Simulation summary

PBE predicts that an isolated sheet of As2STe2 (on the lattice of Sb2STe2) (remark: doubtful) has an E_vac − E_VBM of 6.34 eV.

PBE+D3(BJ)+SOC gives an isolated sheet of InS an E_vac − E_VBM of 6.41 eV.

PBEsol gives an isolated sheet of GeSe (-1.5% biaxial strain in its plane) an E_vac − E_VBM of 4.01 eV.

HSEsol gives an isolated sheet of In4TeS3 (+3% biaxial strain in its plane) (remark: doubtful) an E_vac − E_VBM of 6.12 eV.

PBE gives a sheet of Ti2S3Se (+1% uniaxial strain along a shortest lattice vector) (remark: doubtful) an E_vac − E_VBM of 6.46 eV.

PBEsol gives an isolated sheet of MoSTe (+2% uniaxial strain along a shortest lattice vector, other dimensions held) (remark: doubtful) an E_vac − E_VBM of 5.75 eV.

rev-vdW-DF2 predicts that an isolated sheet of BiOBr has an E_vac − E_VBM of 7.46 eV.

HSE06@PBE predicts that a sheet of Bi4Se3S3 (remark: doubtful) has an E_vac − E_VBM of 5.04 eV.

PBE gives an isolated sheet of SrBi2O4 (-0.75% biaxial strain in its plane) an E_vac − E_VBM of 4.73 eV.

PBE predicts that a sheet of SnGeSb4Te8 (remark: doubtful) has an E_vac − E_VBM of 5.08 eV.

vdW-DF-cx gives a sheet of CsF an E_vac − E_VBM of 4.84 eV.

HSE06@PBE gives a sheet of ZnGeBr6 an E_vac − E_VBM of 7.77 eV.